Computed values

compound, case, functional, remark, result
V_O–S complex near the a-HfO2/a-InGa3Zn2O8 interface, 0.2 Å into the a-HfO2 from interface 1, HISS, one site in one model; one charge is only metastable; the glass itself may hold the carrier; the passivant doesn't stay bonded at the defect; includes a wider rearrangement of the stack; an unsure charge correction; the same calculation in HSE06 missed its lab check, thermodynamic transition level ε(+6/+5) relative to the valence band maximum of amorphous InGa3Zn2O8 4.02 eV
Sn_Ga point defect close to the interface of amorphous Al2O3 on amorphous InGa3Zn2O8, "d = 0.7 Å from interface 1 into a-InGa3Zn2O8, local coordination 4 × O", HSE06 hybrid DFT, one site in one model; one charge is only metastable; the glass itself may hold the carrier; this method missed its lab check, "thermodynamic transition level ε(+1/0) relative to the valence band maximum of amorphous InGa3Zn2O8 3.34 eV; separation between the amorphous InGa3Zn2O8 conduction-band edge and the +1/0 trap level, E_C − E_t -0.48 eV; thermodynamic transition level ε(+1/0) relative to the valence band maximum of amorphous Al2O3 3.08 eV; separation between the amorphous Al2O3 conduction-band edge and the +1/0 trap level, E_C − E_t 2.35 eV"